{"formula": "(10-11)-oriented rhombohedral Mo6V surface", "sg": "#166", "case": "film thickness 11.2 Å", "xc": "DFT (LDA)", "remark": "doubtful: it includes the strain energy of another functional's geometry", "surface energy [J/m²]": 3.65}
{"formula": "trigonal Ni2SrF6", "sg": "#162", "case": "Pt-for-Ni substitution (Pt(Ni)), on 1 of 6 sublattice sites", "xc": "LDA+U", "net spin moment of the cell [μB]": 8, "largest spin moment on one atom [μB]": 1.764}
{"formula": "orthorhombic AlCrSe3", "sg": "#36", "case": "two-dimensional (2D) nanosheet, 2-layer-thick film", "xc": "r²SCAN+rVV10", "cleavage energy [J/m²]": 0.30}
{"formula": "MgCd3S2Se2", "sg": "R3m", "case": "Bi substituting for Mg, 1 in 4", "xc": "r²SCAN+D4", "net spin moment of the cell [μB]": 1, "largest spin moment on one atom [μB]": 0.310}
{"formula": "tetragonal PbCaBa", "sg": "#129", "xc": "DFT (r2SCAN)", "hole mass (harmonic mean over directions) [m_e]": 0.352}
{"formula": "orthorhombic AlIn6PAs6", "sg": "#44", "case": "Si-for-As substitution (Si(As)) (site 3 of 3), on 1 of 12 sublattice sites", "xc": "PET-OMat-S (machine-learned potential)", "substitution energy [eV]": 1.37}
{"formula": "tetragonal Er2Ba3O5Cl2", "sg": "#139", "xc": "DFT (PBEsol)", "theoretical widest gap near the Fermi level [eV]": 0.295, "theoretical gap between filled and empty levels [eV]": 0.295}
{"formula": "CoNiZn2", "sg": "Fm-3m", "case": "(110) surface, 4.0 Å film", "xc": "rVV10+SOC", "density of states within about 0.2 eV of the Fermi level [states/eV per atom]": 1.151, "largest spin moment on one atom [μB]": 1.011, "largest orbital moment on one atom, in size [μB]": 0.083}
{"formula": "tetragonal CuPt5Mg4", "sg": "#123", "xc": "r²SCAN+SOC", "density of states within about 0.2 eV of the Fermi level [states/eV per atom]": 0.256}
{"formula": "orthorhombic PtCu4Ca2Ge3", "sg": "#21", "case": "Si-for-Ge substitution (Si(Ge)) (4-fold site), on 1 of 9 sublattice sites", "xc": "DFT (r2SCAN)", "density of states within about 0.4 eV of the Fermi level [states/eV per atom]": 0.374}
{"formula": "monoclinic Hf2Te3Se3", "sg": "#6", "xc": "r²SCAN+D3(BJ)", "volume [Å³ per atom]": 26.3}
{"formula": "trigonal NaCsPH", "sg": "#156", "case": "Mg-for-Na substitution (Mg(Na)), on 1 of 9 sublattice sites", "xc": "r²SCAN+D3(BJ)", "substitution energy [eV]": 0.66}
{"formula": "Ti5Cu3", "sg": "P4/mmm", "xc": "DFT (LDA)", "density of states within about 0.4 eV of the Fermi level [states/eV per atom]": 0.970}
{"formula": "tetragonal NiCoMo2Ti4", "sg": "#139", "xc": "LAK", "density of states within about 0.4 eV of the Fermi level [states/eV per atom]": 0.887}
{"formula": "Hf4TiZn5", "sg": "P4/mmm", "case": "(101) surface, 12.6 Å film", "xc": "BEEF-vdW", "work function [eV]": 4.13}
{"formula": "HgNO3I", "sg": "Pnma", "xc": "r²SCAN+D3(BJ)", "lattice constant a [Å]": 7.343, "lattice constant b [Å]": 5.287, "lattice constant c [Å]": 12.57}